- LuMnSi (space group Pnma): r²SCAN density 8.00 g/cm³, energy above competing phases -31 meV/atom, cohesive energy 4.73 eV/atom, states at Fermi level 0.69 per eV per atom
- KMn4As3 (space group P4/mmm): r²SCAN density 4.56 g/cm³, energy above competing phases -43 meV/atom, cohesive energy 3.36 eV/atom